PBE0-D3(BJ)/SMD//B3LYP-D4 predicts that the wet chemical oxidation of the Si-Ge bond in SiGe (cluster model Si(GeH3)3-GeH3) by aqueous H2SO5 (3 additional explicit water molecules, 1 M preassociated etchant, single-step oxidation) (remark: this method missed its lab check) has a ΔG of the reactant complex vs. separated reactants (25 °C) of 33.3 kJ mol⁻¹, a ΔG_TS relative to separated reactants, Si-O formation, Ge-O formation, Si-Ge scission, O-O scission and transfer of 2 H, 25 °C of 118.9 kJ mol⁻¹ and a ΔG of the product complex vs. separated reactants (25 °C) of -374.8 kJ mol⁻¹.